Calculated properties

tetragonal Ti4MnMoNi2 (P4/mmm) by DFT (PBEsol) => lowest Γ-point phonon frequency excluding acoustic modes (imaginary reported as negative) 110.9 1/cm
tetragonal Fe2NiB2 (P4/mbm) by DFT-LDA (remark: doubtful) => lowest Γ-point phonon frequency excluding acoustic modes (imaginary reported as negative) 152.2 1/cm
Ga4PAsSb2 (Cm) by PET-OMat-S (machine-learned potential) => lowest Γ-point phonon frequency excluding acoustic modes (imaginary reported as negative) 39.38 1/cm
P13C2 (R-3m) by PET-MAD-S 1.6 (machine-learned potential) => lowest Γ-point phonon frequency excluding acoustic modes (imaginary reported as negative) -187.4 1/cm